Simulation summary

Calculations on Ga₂Ir₃Sr (P6/mmm) with rev-vdW-DF2 yield a bulk modulus of 158 GPa.
With HSE06 hybrid DFT, we obtain for Al₅GaN₆ (P3m1) (ε_[0001] = -2%, uniaxial) a theoretical band gap of 4.18 eV.
Calculations on Ru3CoNi2 (Pmmm) with DFT (PBEsol) yield a longitudinal speed of sound in a polycrystal of 6.558 km/s, a transverse speed of sound in a polycrystal of 3.590 km/s and an elastic Debye temperature of 522.2 K.
Calculations on ZrCaGeO₅ (C2/c) (+0.8% (001) biaxial strain) with rigid-ion Morse (force field) yield an energy relative to the unstrained cell of 1.193 meV/atom and a mean in-plane stress, positive in tension of 1.741 GPa.